DFT results

formula  symmetry  case  theory  remark  result
MoS$_2$  -  two-dimensional (2D) nanosheet, strained -0.8% along both in-plane axes  DFT-PBEsol  -  strain energy 2.275 meV/atom; avg. in-plane σ$_{2D}$ (tension > 0) -1.431 N/m
TaTi$_3$Si$_2$Ge$_2$  Pmmm, #47  -3% (100) biaxial strain  MACE-MPA-0 (machine-learned potential)  -  strain energy 16.00 meV/atom; average in-plane normal stress (+ tensile, − compressive) -5.494 GPa
corundum-type In$_2$O$_3$  -  +2% (0001) biaxial strain  DFT-PBEsol  doubtful  strain energy 9.472 meV/atom
Ta2VN3  P-6  -0.75% biaxial strain in the (0001) plane  LAK  -  strain energy 3.050 meV/atom; average in-plane normal stress (+ tensile, − compressive) -5.110 GPa
InAlSb2  P3m1  +2% uniaxial strain along [11-20], other dimensions held  DFT-PBEsol  -  strain energy 3.171 meV/atom; applied uniaxial stress (σ > 0 for tension) 1.573 GPa
NbP  I4$_1$md, #109  +0.75% (100) biaxial strain  DFT-PBE  -  strain energy 1.835 meV/atom; average in-plane normal stress (+ tensile, − compressive) 2.330 GPa
SnSb$_2$Se$_2$Te$_2$  R3m, #160  +3% strain along [1-100], no Poisson relaxation  DFT (LDA)  -  strain energy 6.903 meV/atom; applied uniaxial stress (σ > 0 for tension) 2.522 GPa
BN  Fmm2  +1.2% biaxial strain in the (010) plane  rev-vdW-DF2  -  strain energy 8.193 meV/atom; average in-plane normal stress (+ tensile, − compressive) 12.20 GPa
Ca3Ag3SbPAs  P-6  -1% biaxial strain in the (0001) plane  DFT-PBEsol  -  strain energy 1.684 meV/atom; average in-plane normal stress (+ tensile, − compressive) -1.239 GPa
Sr2PbO4  Pbam  +1.5% uniaxial strain along [100], other dimensions held  DFT-PBEsol  -  strain energy 1.747 meV/atom; applied uniaxial stress (σ > 0 for tension) 2.696 GPa
WSSe  P-6m2, #187  under biaxial strain of +4.5% in the (0001) plane, other dimensions fixed  PET-OMat-S+D3(BJ) (machine-learned potential)  -  strain energy 57.10 meV/atom; average in-plane normal stress (+ tensile, − compressive) 9.911 GPa
In2Ga3AlSb6  Pmm2  +2.4% biaxial strain in the (100) plane  DFT-PBEsol  doubtful  strain energy 9.722 meV/atom
SnSe  Cmcm, #63  -1.5% axial strain in the [100] direction  vdW-DF-C09  -  strain energy 1.168 meV/atom; applied uniaxial stress (σ > 0 for tension) -0.929 GPa
Pb$_4$SnSe$_5$  I4/mmm, #139  +1.2% (001) biaxial strain  DFT-PBE  -  strain energy 3.249 meV/atom; average in-plane normal stress (+ tensile, − compressive) 1.401 GPa
ordered Mg$_{0.5}$Zn$_{0.5}$O  P3m1, #156  -2% (10-10) biaxial strain  DFT-PBE  -  strain energy 5.610 meV/atom; average in-plane normal stress (+ tensile, − compressive) -3.464 GPa
C15 Laves phase BaPd$_2$  Fd-3m, #227  +0.8% (001) biaxial strain  DFT-PBEsol  -  strain energy 0.657 meV/atom; average in-plane normal stress (+ tensile, − compressive) 0.759 GPa
YSc6AlN8  C2/m  +0.8% uniaxial strain along [001]  PET-OMAD-S (machine-learned potential)  -  strain energy 0.746 meV/atom; applied uniaxial stress (σ > 0 for tension) 2.626 GPa
RhCo$_4$  R-3m, #166  +1.5% strain along [0001], no Poisson relaxation  PET-OMat-S (machine-learned potential)  -  strain energy 2.869 meV/atom; applied uniaxial stress (σ > 0 for tension) 5.201 GPa
ordered In$_{0.5}$Al$_{0.5}$N  P3m1, #156  +3% axial strain in the [0001] direction  MACE-MPA-0 (machine-learned potential)  -  strain energy 9.407 meV/atom; applied uniaxial stress (σ > 0 for tension) 7.736 GPa
AgIn  P4/mmm, #123  under biaxial strain of +3.6% in the (001) plane, other dimensions fixed  PET-OMat-S (machine-learned potential)  -  strain energy 18.34 meV/atom; average in-plane normal stress (+ tensile, − compressive) 3.193 GPa
orthorhombic AgCuAs2S2  No. 31  -1.5% [100] uniaxial strain, lateral dimensions fixed  PET-OMAD-S (machine-learned potential)  -  strain energy 1.273 meV/atom; applied uniaxial stress (σ > 0 for tension) -1.321 GPa
ordered HgS$_{0.5}$Te$_{0.5}$  P3m1, #156  under biaxial strain of +2% in the (0001) plane, other dimensions fixed  Stillinger-Weber (force field)  -  strain energy 7.985 meV/atom; average in-plane normal stress (+ tensile, − compressive) 2.168 GPa
PbSnO$_2$  -  two-dimensional (2D) nanosheet, +1% in-plane uniaxial strain perpendicular to the shortest lattice vector  DFT-PBE  -  strain energy 0.103 meV/atom; uniaxial stress (tension positive) 0.099 N/m
YSc$_2$N$_3$  Immm, #71  +1% strain along [100], no Poisson relaxation  DFT-PBEsol  -  strain energy 1.321 meV/atom; applied uniaxial stress (σ > 0 for tension) 3.794 GPa